Calculated properties

rhombohedral Y8NSe3S3 (R-3m, rhombohedral) was studied in DFT-r2SCAN, where its volume per atom equals 23 A^3/atom.
monoclinic Ni-Cu compound NiCu5 (Cm, monoclinic) was studied in DFT-r2SCAN, where its volume per atom equals 11 A^3/atom.
Within r²SCAN+U+rVV10, tetragonal K4CrCl6 (potassium chromium chloride) (P4/mnc, tetragonal) is found to have a volume per atom of 27 A^3/atom.
Within DFT-r2SCAN, trigonal PdIrVO6 (palladium iridium vanadium oxide) (P-31c, trigonal) is found to have a volume per atom of 10 A^3/atom.
monoclinic Ba2CdNpO6 (barium cadmium neptunium oxide) (P21/c, monoclinic) was studied in r²SCAN+U, where its volume per atom equals 16 A^3/atom.
orthorhombic Ba-Ag-Bi compound Ba3Ag4Bi4 (Immm, orthorhombic) was studied in r²SCAN+rVV10, where its volume per atom equals 30 A^3/atom.
Within DFT-r2SCAN, tetragonal Co-Pt compound Co8Pt (I4/mmm, tetragonal) is found to have a volume per atom of 11 A^3/atom.
Within r²SCAN+rVV10, cubic Cs2SBr6 (Fm-3m, cubic) is found to have a volume per atom of 33 A^3/atom.
Within r²SCAN+rVV10, monoclinic Na3Nd2YTe6 (sodium neodymium yttrium telluride) (C2/m, monoclinic) is found to have a volume per atom of 32 A^3/atom.
monoclinic KZn(O2)Cl3 (P21/c, monoclinic) was studied in r²SCAN+rVV10, where its volume per atom equals 25 A^3/atom.
monoclinic Au-Al-Sn compound Au4AlSn (C2/m, monoclinic) was studied in DFT-r2SCAN, where its volume per atom equals 18 A^3/atom.
tetragonal Sr-Au-In-Al compound Sr2Au4In2Al (I4/mmm, tetragonal) was studied in DFT-r2SCAN, where its volume per atom equals 24 A^3/atom.